{"formula": "gaseous Ru(allyl)(cod)⁺", "case": "singlet, cation of: (allyl)(1,5-cyclooctadiene)ruthenium", "xc": "ωB97X-D3(BJ)", "energy of zero-point vibrations [eV]": 7.011}
{"formula": "W_Pd defect 3.9 Å below the Pd(100) surface", "xc": "rev-vdW-DF2", "remark": "this method missed its lab check on pure metals", "formation energy of substitutional W on the Pd site (referenced to the elemental solids) [eV]": -1.50}
{"formula": "low-density non-crystalline InGaZnO4 (mass density 5.24 g/cm³)", "case": "O atom (bonded to 2 In, 1 Ga and 1 Zn; 2.31 Å from the defect) at an O vacancy (charge +2; the missing O was bonded to 2 In, 1 Ga and 1 Zn; nearest metals Zn at 1.9 Å, Ga at 2.0 Å, In at 2.3 Å, In at 3.1 Å and In at 3.6 Å)", "xc": "HSE06 on r2SCAN geometries", "remark": "such values missed their lab check; a learned potential made the glass; includes a lasting rearrangement of the glass", "¹⁷O quadrupolar coupling constant C_Q [MHz]": -1.31}
{"formula": "bare Mo(110) slab", "case": "surface Mo atom (bonded to 10 Mo, and to C of the adsorbate; level with the adsorbate-free surface's top heavy atom) beside the adsorbed product of the step Ru(dmbd)(CO)3 → Ru(dmbd)(CO)2* + CO* (dmbd = 2,3-dimethylbutadiene), coverage 0.89 per nm²", "xc": "PBEsol ΔSCF on r2SCAN+rVV10 geometries", "remark": "its lab check passed, but had no case like this; the product may have lower forms", "Mo 3d5/2 binding energy (referenced to the Fermi level, calibrated to one measured line) [eV]": 227.72, "Mo 3d5/2 relative binding energy (substrate line set to zero) [eV]": -0.17}
{"formula": "adsorbate-free Pt(111)", "case": "one impact of a neutral 6.8 eV Xe atom, incident at 45° from the normal, on a line that passes 1.71 Å from Pt at the top and 0.47 Å from Pt at the top, slab at 0 K", "xc": "r2SCAN molecular dynamics", "remark": "not checked against measurements; one trajectory, not a mean", "kinetic energy of the scattered Xe [eV]": 4.43, "ratio of outgoing to incoming kinetic energy for scattered xenon [%]": 65.2, "θ_out of reflected Xe w.r.t. the surface normal [deg]": 55, "scattering angle of reflected Xe relative to the incident direction [deg]": 80}
{"formula": "isolated neutral Ge–Cd diatomic system", "case": "lowest electronic state found, relative to the separate atoms", "xc": "scalar-relativistic PBE0", "remark": "not checked against measurements", "E_int at R = 2.4 Å [eV]": -0.614}
{"formula": "θ-Al2O3", "sg": "C2/m", "case": "vacancy-silicon pair (V_Al–Si_Al), in the lowest form on its migration path", "xc": "r2SCAN", "remark": "a rival form or path lies close; not checked against measurements", "lowest principal value of the force dipole tensor at defect charge q = -2, Fermi level at the top of the valence band (positive when it dilates the crystal) [eV]": -19.2, "middle eigenvalue of the elastic dipole tensor, charge state -2, E_F at the valence band maximum (positive for lattice expansion) [eV]": 0.9, "maximum principal elastic dipole, charge -2, E_F − E_VBM = 0 (positive for expansion) [eV]": 5.8}
{"formula": "the gas-phase reaction Ru(EtCp)(dmpd) + SiH(NH2)3 → RuH(dmpd) + Si(NH2)3(cyclo[C(CH2CH3)CHCHCHCH])", "case": "second reactant: a molecular model of a hydride on nitride; surface modeled: silicon nitride; dmpd: 2,4-dimethylpentadienyl", "xc": "PW6B95-D3(BJ)//ωB97X-D3(BJ)", "remark": "not checked against measurements", "Δ_rH(298 K) [kJ/mol]": 301.9}
{"formula": "first intermediate in the aqueous cleavage of the Si-O bond of Si(OSiH3)3-OH (a cluster model of SiO2) by water", "case": "3 further explicit waters, in pure water, associative path; at this point: adduct", "xc": "B3LYP-D4/C-PCM", "Si(central)–O(leaving) bond length [Å]": 1.675}
{"formula": "zinc blende AlN with Zn on 4.17% of the cation sites and Zr on 4.17% of the cation sites", "case": "stress-free, one quasi-random Al44Zn2Zr2N48 cell", "xc": "r2SCAN+rVV10", "mean q_B(Al) [e]": 2.49, "mean q_B(Zr) [e]": 2.27, "mean q_B(Zn) [e]": 1.07, "mean q_B(N) [e]": -2.42}
{"formula": "*CH2CH2CH2C → *CHCH2CH2C + *H over Ir(111)", "xc": "rev-vdW-DF2", "d_TS(C-H), breaking bond [Å]": 1.54, "transition-state imaginary-mode wavenumber with immobile slab atoms, sign dropped [cm-1]": 763, "Bader charge on the adsorbate in the transition state (net) [e]": -0.33, "zero-point energy contribution to the forward activation barrier [eV]": -0.14}
{"formula": "amorphous Ga-Zn mixed oxide with a molar Ga-to-Zn ratio of 1:1", "case": "O atom (bonded to 1 Ga and 3 Zn; 3.15 Å from the defect) at an O vacancy (charge +2; the missing O was bonded to 1 Ga and 3 Zn; nearest metals Zn at 2.0 Å, Zn at 2.3 Å, Zn at 2.5 Å, Ga at 3.2 Å and Ga at 3.2 Å)", "xc": "LAK on r2SCAN geometries", "remark": "such values missed their lab check; a learned potential made the glass; includes a lasting rearrangement of the glass", "¹⁷O quadrupolar coupling constant C_Q [MHz]": -2.15}